Computed values

- cubic CoMo in #221, same cell size and shape as WMo: PET-OMat-S (machine-learned potential) (remark: without LO-TO splitting) highest optical phonon frequency at Γ 107 cm⁻¹
- t-selenium, +2% axial strain along [11-20] at fixed cross-section: PBE+D3+SOC (remark: doubtful: it relaxed to a cell whose proportions differ from the given one's by over 8%) electron effective mass 0.08 m₀
- vanadium dioxide(R), +1% [001] uniaxial strain: PW91 magnetization M 0.33 Bohr magnetons per atom
- tetragonal Na$_2$Zn in #140, same cell size and shape as Na$_2$Au: DFT-PBE (remark: doubtful) electronic DOS in a window of about ±0.2 eV centered on the Fermi energy 0.401 states/eV per atom
- Sn6O in P-31m: GFN1-xTB (tight binding) average volume per atom 18.1 Å³ per atom
- trigonal RuCoNiSi$_6$ in #156, (0001) plane strained biaxially by +1.5%: PET-OMat-S (machine-learned potential) strain energy per atom 3.298 meV/atom, avg. in-plane stress (+ = tension) 2.681 GPa
- orthorhombic nickel germanide: DFT-PBE electronic DOS in a window of about ±0.2 eV centered on the Fermi energy 0.289 states/eV per atom
- trigonal MgCd$_2$ZnS$_4$ in #156: DFT-PBEsol electron effective mass 0.16 m₀
- orthorhombic Sn$_2$CSi$_5$ in #35, -0.75% [010] uniaxial strain: DFT (r2SCAN) average volume per atom 20.3 Å³ per atom
- WMo3Te8 in P-6m2, +3% uniaxial strain along [1-100]: DFT (LDA) orientationally averaged effective hole mass (harmonic average) 1.377 m₀
- trigonal Al$_3$PAs$_2$ in #156: rSCAN electron effective mass 0.32 m₀
- hexagonal CaPt$_5$ in #191: DFT-PBEsol electronic DOS in a window of about ±0.2 eV centered on the Fermi energy 0.581 states/eV per atom